{"compound": "InGaZnO4 in the amorphous state", "system": "Zn atom (bonded to 5 O; to 4 O without the defect; 3.75 Å from the defect) at an O vacancy holding one H (charge +1; as H on metal; the missing O was bonded to 2 In and 2 Zn; nearest metals In at 2.0 Å, Zn at 2.2 Å, Zn at 2.2 Å, In at 2.6 Å and Zn at 3.2 Å)", "method": "r2SCAN meta-GGA", "remark": "such values missed their lab check; a learned potential made the glass", "nuclear quadrupole coupling constant C_Q of ⁶⁷Zn [MHz]": 21.7, "electric field gradient asymmetry parameter": 0.14}